crystal; symmetry; system; functional; remark; result; measured
Ir-Cu-Cd-Ga compound IrCuCdGa; I-4m2; -; PET-MAD-S 1.6 (machine-learned potential); -; bulk modulus 155 GPa; -
MnHf6AsP; P-6; antiferromagnetic order between adjacent (10-10) planes; PBEsol; doubtful; net moment 0.00 μB per atom; -
Mg-Ti-Fe compound MgTi3Fe8; R3m; -; r2SCAN; doubtful; "density 6.346 g/cm³; mean distance to the nearest neighbour 2.550 Å; lattice constant a 4.843 Å; lattice constant c 23.75 Å; mean distance from the Ti site to its 16 nearest neighbours 2.871 Å"; -
BaMoSe3 (barium molybdenum selenide); P6_3/mmc; pressure: 4 GPa; r2SCAN; -; "lattice constant a 6.906 Å; lattice constant c 5.919 Å; density 6.387 g/cm³; mean distance to the nearest neighbour 2.731 Å; shortest distance from Se to its first shell of neighbours 2.550 Å; longest distance from Se to its first shell of neighbours 2.550 Å"; -
Ir-Co-Ni compound IrCo5Ni4; P3m1; pressure: 7.5 GPa; r2SCAN; -; "density of states within about 0.2 eV of the Fermi level 0.829 states/eV per atom; spin polarisation near the Fermi level -57.06 %; largest spin moment on one atom 1.938 μB"; -
Pt-Al compound Pt2Al3; P-3m1; -; PET-OMat-S (machine-learned potential); -; lowest optical phonon at the zone centre (negative if imaginary) 105.3 cm⁻¹; -
Mg-Sn compound Mg3Sn5; Pmmm; -; r²SCAN+rVV10; doubtful; density of states within about 0.2 eV of the Fermi level 0.430 states/eV per atom; -
Pt-Ag compound PtAg; R-3m; under biaxial strain of -0.5% in the (0001) plane; r2SCAN; -; "density of states within about 0.2 eV of the Fermi level 0.597 states/eV per atom; mean Fermi velocity 6.048 10⁵ m/s; energy relative to the unstrained cell 0.803 meV/atom; mean in-plane stress, positive in tension -1.655 GPa"; -
3R-MoS2; R3m; +4.5% shear deformation between [11-20] and [0001]; HSE06+D3; doubtful; mean electron mass 0.60 electron masses; MoS2 (P63/mmc): electron mass = 0.85 m_e (approximate, electron-doped surface layer, density of order 1e13 cm-2, ARPES)
Al2SSe2; I41md; -; GLLB-SC; -; mean electron mass 0.46 electron masses; -
HgPb3Se2Te2; Cmmm; +1.2% biaxial strain in the (010) plane; SevenNet-l3i5 (machine-learned potential); -; "energy relative to the unstrained cell 3.015 meV/atom; mean in-plane stress, positive in tension 1.238 GPa"; -
Ag2GeS2Te; Imm2; -; SCAN; -; calculated band gap 0.30 eV; -
Y3ScO6 (yttrium scandium oxide); R3; under uniaxial strain of +0.8% in the [0001] direction; r²SCAN+D3(BJ)-ATM; doubtful; hole mass (harmonic mean over directions) 2.503 m_e; -
W-Fe compound WFe5; P-62m; -; PET-OMat-S (machine-learned potential); without LO-TO splitting; top optical phonon 253 cm⁻¹; -
Zr2SiGeO8; I-4m2; -; LDA; doubtful: it includes the strain energy of another functional's geometry; energy of formation -3.23 eV per atom; -
La-Pt-Pd-In compound LaPtPdIn; P6_3mc; -; LDA; -; density of states within about 0.2 eV of the Fermi level 0.511 states/eV per atom; -
V-Cd compound VCd3; Pm-3m; same cell size and shape as NbCd3; HSE06; -; net moment 0.59 μB per atom; -
Sc-Ir-Pb compound Sc2Ir3Pb2; R3m; -; MACE-MPA-0 (machine-learned potential); -; volume 19.4 Å³ per atom; -
Hf-Sn compound Hf3Sn; Pm-3n; same cell size and shape as Nb3Sn; PBEsol; -; "density of states within about 0.2 eV of the Fermi level 1.059 states/eV per atom; shear modulus (Hill average) 69.43 GPa; Young's modulus (Hill average) 187.3 GPa; elastic constant C11 379.0 GPa; elastic constant C12 120.8 GPa; elastic constant C44 44.62 GPa"; -
CuScS2; P-4m2; -; PBEsol; -; "onset of strong absorption (10 per μm) 2.034 eV; reflectance at 589 nm 41.45 %; refractive index at 589 nm 4.477; extinction coefficient at 589 nm 0.767; refractive index at 193 nm 1.766; extinction coefficient at 193 nm 1.476"; -
CdCr2VO6 (cadmium chromium vanadium oxide); R3; under uniaxial strain of +3% in the [11-20] direction; r2SCAN; doubtful: the cells may differ in a second way, such as a distortion that only some of them made, so their differences needn't come from the stated change; "mean distance to the nearest neighbour 1.954 Å; shortest distance from O to its first shell of neighbours 1.829 Å"; -
PdFe2Te4; C2/m; spins up-down-up-down; r2SCAN; doubtful; energy relative to the parallel start -38.01 meV per Fe atom; -
BaGe2; P6/mmm; -; r²SCAN+SOC; doubtful; mean Fermi velocity 5.108 10⁵ m/s; -
Cu2TlAlSe4 (copper thallium aluminum selenide); Ama2; -; PBEsol; -; energy relative to the I-42m order 29.01 meV/atom; -